DFT results

Q: What does r2SCAN give for an O vacancy near the interface in ZrO2/SiO2/Si(001) (3.7 Å into amorphous ZrO2 from interface 3 (the second SiO2/ZrO2 interface), site bonded to 3 Zr) (remark: one site in one model; shallow levels aren't counted)?
A: The stable charge state at the Si VBM is 1 e and the thermodynamically stable charge state for EF at the Si CBM is 0.00 e.

Task: estimate the HSE06 ΔSCF on r2SCAN+rVV10 geometries result for a C atom (in C9H21O3Ti; bonded to 3 H and C; C-C 1.52 Å; one of 2 alike) of the adsorbed product of the step Ti(OiPr)4 → Ti(OiPr)3* + OiPr* on pristine wurtzite ZnO(10-10) (coverage = 0.75/nm2) (remark: its lab check passed, but had no case like this; the product may have lower forms).
Answer: C 1s BE (vs. E_vac of the adsorbate-free surface, one-point calibration to experiment) 290.81 eV

Q: What does rev-vdW-DF2 give for the reaction H2* → 2 H* on Mo(321) precovered with 6.3 I per nm² (1.11 nm² cell) (remark: getting through the layer probably has a higher barrier; the saddle is mainly another motion than the bond's breaking)?
A: The transition-state H–H bond length for the bond being broken is 0.88 Å, the rigid-slab imaginary frequency at the first-order saddle point, given as a positive number is 199 cm⁻¹, the Bader charge on the adsorbate in the transition state (net) is -0.17 e and the ΔZPE‡ (forward) is 0.06 eV.

Q: What does PBEsol on rescaled r2SCAN geometries give for a freestanding [110]-oriented nanowire, 0.96 nm in diameter, of RuSi (ruthenium monosilicide) (Pm-3m) (longitudinal transport at 300 K, one 24-atom Ru12Si12 unit per period) (remark: not checked against measurements)?
A: The ballistic conductance is 6.97 G₀, the G_ballistic/A is 0.751 ×10¹⁵ S/m², the conductance per unit cross section relative to bulk in the ballistic limit is 1.66 and the ratio of electrical conductivity to that of the bulk for a common constant relaxation time is 0.888.